## CaO3SrY [C2/m, monoclinic]
MACE-MPA-0 (machine-learned potential) results
isotropic shear modulus μ (Hill approximation): 59.34 GPa
Young's modulus E in the Hill approximation: 145.2 GPa
highest zone-center phonon frequency of the computed cell: 359.8 cm^-1
alloy formation enthalpy from the P-3m1 parent compounds Ca2YO3 and Sr2YO3: 12.22 meV per atom
ν_H: 0.223
longitudinal wave velocity of the polycrystalline aggregate: 5.972 km/s

## C8CrTa8V [P4/m, tetragonal]
PET-OMat-S (machine-learned potential) results
isotropic shear modulus μ (Hill approximation): 142.2 GPa
Young's modulus E in the Hill approximation: 358.0 GPa
highest zone-center phonon frequency of the computed cell: 755.0 cm^-1
alloy formation enthalpy from the I4/m parent compounds Ta4CrC4 and Ta4VC4: -0.053 meV per atom
ν_H: 0.259
longitudinal wave velocity of the polycrystalline aggregate: 5.839 km/s

## AgSbSe3 [C2/m, monoclinic]
PET-OMat-S (machine-learned potential) results
isotropic shear modulus μ (Hill approximation): 10.79 GPa
Young's modulus E in the Hill approximation: 28.87 GPa
ν_H: 0.337
longitudinal wave velocity of the polycrystalline aggregate: 2.827 km/s
transverse wave speed c_T in a polycrystalline solid: 1.401 km/s
θ_D from elastic constants: 153.8 K

## Ge3MoPt2 [Pmc2_1, orthorhombic]
PET-MAD-S 1.6 (machine-learned potential) results
isotropic shear modulus μ (Hill approximation): 76.65 GPa
Young's modulus E in the Hill approximation: 197.6 GPa
ν_H: 0.289
longitudinal wave velocity of the polycrystalline aggregate: 4.600 km/s
transverse wave speed c_T in a polycrystalline solid: 2.506 km/s
θ_D from elastic constants: 330.5 K

## IrLaZn [Pnma, orthorhombic]
PET-OMAD-S (machine-learned potential) results
isotropic shear modulus μ (Hill approximation): 27.58 GPa
Young's modulus E in the Hill approximation: 75.84 GPa
ν_H: 0.375
longitudinal wave velocity of the polycrystalline aggregate: 3.554 km/s
transverse wave speed c_T in a polycrystalline solid: 1.590 km/s
θ_D from elastic constants: 196.3 K

## ordered BaSrSi0.25Ge0.75 [P-43m, cubic]
PET-MAD-S 1.6 (machine-learned potential) results
isotropic shear modulus μ (Hill approximation): 14.96 GPa
Young's modulus E in the Hill approximation: 38.05 GPa
highest zone-center phonon frequency of the computed cell: 184.0 cm^-1
alloy formation enthalpy from the F-43m parent compounds BaSrSi and BaSrGe: -0.448 meV per atom
ν_H: 0.272
longitudinal wave velocity of the polycrystalline aggregate: 3.462 km/s

## AgMn2Pt [F222, orthorhombic]
SevenNet-l3i5 (machine-learned potential) results
isotropic shear modulus μ (Hill approximation): 39.11 GPa
Young's modulus E in the Hill approximation: 107.0 GPa
ν_H: 0.367
longitudinal wave velocity of the polycrystalline aggregate: 4.072 km/s
transverse wave speed c_T in a polycrystalline solid: 1.866 km/s
θ_D from elastic constants: 252.4 K

## CS2Se3Y6 [C2/m, monoclinic]
PET-MAD-S 1.6 (machine-learned potential) results
isotropic shear modulus μ (Hill approximation): 50.69 GPa
Young's modulus E in the Hill approximation: 125.5 GPa
ν_H: 0.238
longitudinal wave velocity of the polycrystalline aggregate: 5.244 km/s
transverse wave speed c_T in a polycrystalline solid: 3.074 km/s
θ_D from elastic constants: 363.0 K